* amorphous HfO2 surface bearing 6.7 OH groups per nm², reaction O-H* + Hf(NMe2)4 → O-Hf(NMe2)3* + HNMe2 (Hf(NMe2)4 = tetrakis(dimethylamido)hafnium) at a full inhibitor layer of butyltrihydroxysilane (bound by Si(nBu)(OH)3 + OH* → SiC4H11O3* + H2O; 4.2 per nm²), 1.19 nm² periodic slab model: optB88-vdW//r2SCAN+rVV10 (remark: not checked against measurements; from a constrained structure, not a true saddle; one patch of a glass that a learned potential made; other bonds change too; the reference layer relaxed to a lower form) apparent barrier (transition state vs. separated reactants) 5.19 eV, ΔE‡ (from the adsorbed state) 6.19 eV, ΔETS = ETS(with inhibitor) − ETS(without inhibitor), best site on each surface 7.21 eV
* bare W(110) slab, reaction MoO2Br2 → MoO2Br* + Br* at a full inhibitor layer of (dimethylamino)trimethylsilane (bound by SiMe3(NMe2) → SiC5H14N* + ½ H2; 2.0 per nm²), less one molecule per cell,, 1.48 nm² periodic slab model: optB88-vdW//r2SCAN+rVV10 (remark: not checked against measurements) apparent barrier (transition state vs. separated reactants) -4.77 eV, ΔETS = ETS(with inhibitor) − ETS(without inhibitor), best site on each surface 0.20 eV, ΔE, separated reactants → adsorbed products -5.08 eV